Calculated properties

PBE0-D3(BJ)//ωB97X-D3(BJ) predicts that gaseous AlMe(NEt2) (name: (diethylamido)(methyl)aluminium) (remark: not checked against measurements) has a VIE of 7.09 eV, a first adiabatic ionization energy of 5.75 eV, a vertical EA of 0.58 eV, an EA_adiab of 0.92 eV and a vertical electron detachment energy of the anion of 1.17 eV.
transition-state theory on RPBE//r²SCAN+rVV10 gives the reaction GeH2(g) + Cl* → GeH2Cl* (insertion in a surface bond) at a surface Ge atom on Ge(111) surface covered with adsorbed chlorine (surface supercell of 1.25 nm²) (remark: not checked against measurements; other bonds change too; the saddle may be that of another motion) a log10 of the reaction rate per free site in s⁻¹ from the gas at 1 Torr and 300 °C of -2.5, a log10 of the reaction rate per free site in s⁻¹ from the gas at 1 Torr and 400 °C of -1.9 and a log10 of the reaction rate per free site in s⁻¹ from the gas at 1 Torr and 500 °C of -1.5.
LAK with a full core hole on r²SCAN geometries predicts that an O atom (neighbours Zn at 1.95 Å (which has 4 O), Zn at 2.01 Å (4 O), In at 2.04 Å (4 O), Zn at 2.34 Å (5 O); 3.06 Å from the defect) at an O vacancy (charge 0; the missing O was bonded to 3 In and 1 Zn; nearest metals Zn at 1.7 Å, In at 2.1 Å, In at 2.1 Å, In at 2.6 Å and In at 3.5 Å) in a-InGaZnO (In:Ga:Zn = 2:1:1) (broadened by 1 eV, energy scale aligned to the experimental peak of ZnO) (remark: such values missed their lab check; a learned potential made the glass) has an O K-edge absorption onset at a cross section of 0.25 Mb of 531.08 eV, an E_centroid (O K-edge XAS, 528–548 eV) of 538.26 eV, an energy of the 1st of 2 peaks in the oxygen K-edge X-ray absorption spectrum of 534.6 eV and an O K-edge photoabsorption peak location (no. 2 of 2) of 540.2 eV.
DFT (PBEsol) gives monoclinic Hf₀.₅Zr₀.₅O₂, space group P21/c, doped with gallium (12.5% of cation sites) and containing 3.12% compensating oxygen vacancies (on a (001) polar-phase template at 0% epitaxial strain, in its own energetically favored orientation, one Hf₁₄Zr₁₄Ga₄O₆₂ quasirandom configuration) (remark: not checked against measurements) a min(apc, bpc, cpc) of 5.013 angstrom, an intermediate edge length of the pseudocubic cell of 5.244 angstrom and a largest pseudocubic lattice parameter of 5.259 angstrom.
scalar-relativistic MP2 predicts that an isolated neutral Li–In atom pair (energies in the center-of-mass system, collision at zero impact parameter, lowest state found) (remark: not checked against measurements) has a distance of closest approach r0 at E = 1000 eV of 0.3301 angstrom and a distance of closest approach r0 at E = 3000 eV of 0.1976 angstrom.
HSE06 hybrid DFT predicts that substitutional Cd in diamond cubic Si (space group Fd-3m, #227) (charge +1, spin 3/2, about Td symmetry, nucleus: Si with 3 Si at 2.33 Å and 1 Cd at 2.58 Å, 2.58 Å from the atom with the most spin, mean of 4 alike) has a net spin within the atom's Voronoi cell of 0.302 electrons, a s contribution to the site's PAW-sphere spin magnetisation of 0.008 electrons, a PAW-sphere p spin population of the atom of 0.119 electrons and a d-projected spin magnetization within the atom's PAW sphere of 0.004 electrons.
r²SCAN-D4//ωB97X-D3(BJ) gives the capture of a free electron by vapor-phase Mo(NH₂)₄ with dissociation to Mo(NH₂)₃⁻ + NH₂ (remark: not checked against measurements) a thermochemical threshold Eth(0 K) of 2.56 eV.
harmonic transition-state theory on r²SCAN+rVV10//rev-vdW-DF2 gives the reaction Ru(cymene)(tmm)* → Ru(CH2C(CH)CH2)(cymene)* + H* on Ru(0001) precovered with 10.1 H per nm² (1.59 nm² cell, cymene: p-cymene, tmm: trimethylenemethane) (remark: the same calculation in rev-vdW-DF2 missed its lab check on clean surfaces' barriers; the search may have missed a lower arrangement of the layer; may be too fast, as any rise to the separated fragments isn't counted) a 200 °C forward rate constant, log10(k/s⁻¹) of 11.4, a 300 °C forward rate constant, log10(k/s⁻¹) of 11.7 and a 400 °C forward rate constant, log10(k/s⁻¹) of 11.9.
HSE06-D3(BJ)//r²SCAN+rVV10 gives the ligand transfer F* + Hacac → acac* + HF, which hands acac to a top Al atom (originally bonded to 2 O and 2 F) on fluorinated α-Al₂O₃ (0001) surface with an F coverage of 10.2 nm⁻² (cell area 1.37 nm²) (remark: r2SCAN+rVV10 missed its lab check on barriers; the starting site has a lower form) a reaction barrier with respect to the adsorbed reactant of 0.79 eV, an ETS relative to the separated reactants of -1.01 eV and a reverse barrier from the adsorbed products of 0.69 eV.
DFT (PBEsol) predicts that a SrTiO₃-based perovskite alloy with 1 Na on the Sr sublattice and 1 F on the O sublattice per 4 formula units (lowest-energy configuration found, zero stress, space group Cm, pseudocubic axes with a ≤ b ≤ c) (remark: not checked against measurements; its symmetry isn't settled; omits the quantum motion that keeps real SrTiO3 non-polar; includes local shifts around the defects) has an average polar shift of Ti in the a direction of 0.081 angstrom, a mean polar displacement Δ_Ti along b of 0.000 angstrom and a c component of the average Ti polar displacement of 0.100 angstrom.
ωB97M-V//ωB97X-D3(BJ) gives HfCl₃(OAc)⁻(g) → HfCl₂(OAc)⁻(g) + Cl(g) (remark: not checked against measurements) a dissociation energy at 0 K of 5.00 eV.
B2GP-PLYP-D3(BJ)//ωB97X-D3(BJ) predicts that gaseous Hf(OMe)3(SMe) (name: (methanethiolato)trimethoxohafnium) (remark: not checked against measurements) has a VIE of 8.37 eV and a first adiabatic ionization energy of 7.92 eV.
HSE06-D3(BJ)//r²SCAN+rVV10 gives the reaction N-H* + RuCp2 → N-Ru(C5H5)* + CpH (first ligand exchange) on β-Si₃N₄(0001) bearing 6.0 NH₂ groups and 6.0 NH groups per nm² (surface supercell of 1.50 nm²) (remark: not checked against measurements) a binding energy before reaction (negative if bound) of -0.64 eV, an energy of reaction between isolated reactants and isolated products of 2.71 eV, an energy of the separated products relative to the separated reactants, at the best site found of 2.05 eV, a product-complex energy relative to the separated reactants (products adsorbed, not yet desorbed) of 1.59 eV and a ΔE_des of the gaseous product of 1.12 eV.
HSE06 hybrid DFT predicts that substitutional Cl at the O site in low-density amorphous InGaZnO₄ (ρ = 5.24 g/cm³) (O site originally coordinated by two Zn (1.99, 2.00 Å) and two In (2.05, 2.16 Å), Fermi level at the CBM, relative to ½Cl₂ and ½O₂) (remark: a learned potential made the glass; not checked against measurements; one site in one model; the ion has left its site, so it's more like an interstitial near a neutral vacancy) has an E^f (q = -1) of 2.71 eV.
r²SCAN+rVV10 predicts that the reaction Si-Si + NH3 → Si-NH2 + H-Si of one molecule with one Si-Si bond in H₁₂Si₁₀₈ model of a-Si:H with 10% H (at one 2.48 Å bond picked for a low transition state, with the attacked Si bonded to 1 H and 3 Si, and the leaving Si to 4 Si at angles of 101°, 118° and 126° to the bond) (remark: a learned potential made the glass; some cells of the glass have a lower form; the highest of 2 saddles; rough, as the saddle's unstable mode wasn't resolved) has a ZPE correction to the barrier measured from the separated reactants (free gas and empty glass) of 0.10 eV.
scalar-relativistic r²SCAN predicts that an isolated neutral Cl–Mn atom pair (energetically lowest electronic state obtained) has a HOMO eigenvalue at an interatomic distance of 0.2 Å of -6.71 eV, a HOMO eigenvalue at an interatomic distance of 0.25 Å of -4.91 eV, a HOMO eigenvalue at an interatomic distance of 0.3 Å of -4.37 eV, a HOMO eigenvalue at an interatomic distance of 0.35 Å of -4.42 eV, a HOMO eigenvalue at an interatomic distance of 0.4 Å of -4.22 eV and a HOMO eigenvalue at an interatomic distance of 0.45 Å of -4.12 eV.
LAK on r²SCAN geometries gives a Zn atom (neighbours O at 1.90, 1.94 and 2.04 Å; nearest metal Ga at 2.87 Å; 1.99 Å from the defect) at an O vacancy (charge +1; the missing O was bonded to 1 In, 1 Ga and 2 Zn; nearest metals Ga at 1.8 Å, Zn at 2.0 Å, In at 2.5 Å, Zn at 2.6 Å and Ga at 3.2 Å) in a-InGaZnO (In:Ga:Zn = 1:1:4) (remark: not checked against measurements; a learned potential made the glass; the isotropic part lacks core polarization; this form is never the stable one in HSE06) a contact hyperfine coupling to the Zn-67 nucleus of 54.8 MHz, a ⁶⁷Zn hyperfine tensor eigenvalue closest to zero of 45.2 MHz, a ⁶⁷Zn hyperfine coupling Ayy (intermediate-magnitude principal value) of 49.2 MHz and a largest-magnitude principal component of the zinc-67 hyperfine interaction of 69.9 MHz.
DFT (PBEsol) predicts that wz-GaN alloyed with As at an anion fraction of 8.33% (Ga₄₈N₄₄As₄ supercell, cell relaxed to zero stress, no domain walls) (remark: not checked against measurements) has a piezoelectric stress constant e33 of 0.74 C/m2, a piezoelectric stress constant e31 of -0.33 C/m2, a piezoelectric stress constant e15 of -0.23 C/m2 and an effective piezoelectric stress coefficient e31,f of a clamped film of -0.51 C/m2.
r²SCAN+rVV10 gives one H2 molecule on free-standing monolayer 1H-MoS2 with two S vacancies, one in each face and as close as they can be (in the physisorbed state) (remark: the molecule can also react with the sheet) a H-H bond length in the molecule of 0.745 Å, a largest atomic shift in the 2D host lattice of 0.00 angstrom and a net magnetic moment of 0.00 μ_B.
ωB97X-D3(BJ) gives gaseous ScH(vinyl)2⁺ (doublet, rearranged, cation of: hydridodivinylscandium) a q_Hirshfeld(Sc) of 0.88 e and a spin population (Hirshfeld) of the scandium atom of 0.43.
r²SCAN+rVV10 predicts that single Nb atom on unsupported graphene with a six-carbon hole (one ring) functionalized with F, one per rim atom on all 6 rim atoms (remark: this method missed its lab check) has an energy at the penetration transition state, referenced to the free atom of -1.18 eV, an ETS for penetration vs. bulk Nb of 5.58 eV and a transition-state energy for passing through the sheet, relative to an adatom on the pristine sheet of 0.06 eV.
PBE0-D3(BJ) predicts that the gas-phase reaction RhCp(CO)(CNMe) → RhCp(CO) + CNMe (CNMe: methyl isocyanide) (remark: not checked against measurements; a ground state's spin is unsure) has a bond dissociation enthalpy (BDE) at 298 K of 239.3 kJ mol⁻¹ and a reaction entropy ΔSr (298 K, 1 bar) of 139 J/(mol K).
RPBE//rev-vdW-DF2 predicts that the reaction HCHO* → HCO* + H* on Si-terminated C49-TiSi2(021) (axes a < c < b) (remark: the surface itself rearranges) has an activation barrier relative to the adsorbed reactant of 1.14 eV.
HSE06 on r²SCAN geometries predicts that an O atom (bonded to 1 In and 2 Ga; 2.94 Å from the defect) at an O vacancy holding two H (charge 0; as two H on metals; the missing O was bonded to 1 In and 2 Ga; nearest metals Ga at 1.8 Å, In at 2.1 Å, Ga at 2.9 Å, Ga at 3.0 Å and Ga at 3.3 Å) in non-crystalline In-Ga oxide of metal composition In:Ga = 1:1 (remark: such values missed their lab check; a learned potential made the glass; includes a lasting rearrangement of the glass) has a C_Q(¹⁷O) of -4.04 MHz.